tetragonal ZnHgS2 in I-42d, hole carriers by HSE06 + spin-orbit coupling -> maximum power factor per unit relaxation time (PF/τ) at 300 K 14 ×10¹⁰ W/(m K² s), maximum power factor per unit relaxation time (PF/τ) at 600 K 40 ×10¹⁰ W/(m K² s), maximum power factor per unit relaxation time (PF/τ) at 900 K 70 ×10¹⁰ W/(m K² s)
Pr2O2Te in I4/mmm, electrons by r2SCAN + spin-orbit coupling -> maximum power factor per unit relaxation time (PF/τ) at 300 K 16 ×10¹⁰ W/(m K² s), maximum power factor per unit relaxation time (PF/τ) at 600 K 32 ×10¹⁰ W/(m K² s), maximum power factor per unit relaxation time (PF/τ) at 900 K 46 ×10¹⁰ W/(m K² s)
triclinic KC3O5N4H in P-1, hole carriers by HSE06 + spin-orbit coupling (remark: The holes are so heavy that they may hop rather than move in bands, which the calculation assumes) -> maximum power factor per unit relaxation time (PF/τ) at 300 K 1.6 ×10¹⁰ W/(m K² s), maximum power factor per unit relaxation time (PF/τ) at 600 K 1.8 ×10¹⁰ W/(m K² s), maximum power factor per unit relaxation time (PF/τ) at 900 K 1.5 ×10¹⁰ W/(m K² s)
orthorhombic vanadium pentoxide in Cmcm, hole carriers by r2SCAN + spin-orbit coupling (remark: The holes are so heavy that they may hop rather than move in bands, which the calculation assumes) -> maximum power factor per unit relaxation time (PF/τ) at 300 K 23 ×10¹⁰ W/(m K² s), maximum power factor per unit relaxation time (PF/τ) at 600 K 26 ×10¹⁰ W/(m K² s), maximum power factor per unit relaxation time (PF/τ) at 900 K 27 ×10¹⁰ W/(m K² s)
orthorhombic Zn3HgS4 in Pmn2_1, hole carriers by r2SCAN + spin-orbit coupling -> maximum power factor per unit relaxation time (PF/τ) at 300 K 9.5 ×10¹⁰ W/(m K² s), maximum power factor per unit relaxation time (PF/τ) at 600 K 30 ×10¹⁰ W/(m K² s), maximum power factor per unit relaxation time (PF/τ) at 900 K 51 ×10¹⁰ W/(m K² s)
tetragonal AlGaZnSe4 in I-4, hole carriers by r2SCAN + spin-orbit coupling -> maximum PF/τ at 300 K with a Seebeck coefficient of at least 100 μV/K in magnitude 13 ×10¹⁰ W/(m K² s)
Si2Te3S in Cm, holes by HSE06 + spin-orbit coupling -> maximum power factor per unit relaxation time (PF/τ) at 300 K 13 ×10¹⁰ W/(m K² s), maximum power factor per unit relaxation time (PF/τ) at 600 K 25 ×10¹⁰ W/(m K² s), maximum power factor per unit relaxation time (PF/τ) at 900 K 29 ×10¹⁰ W/(m K² s)
cubic magnesium scandium sulfide in Fd-3m, hole carriers by r2SCAN + spin-orbit coupling -> maximum power factor per unit relaxation time (PF/τ) at 300 K 13 ×10¹⁰ W/(m K² s), maximum power factor per unit relaxation time (PF/τ) at 600 K 36 ×10¹⁰ W/(m K² s), maximum power factor per unit relaxation time (PF/τ) at 900 K 55 ×10¹⁰ W/(m K² s)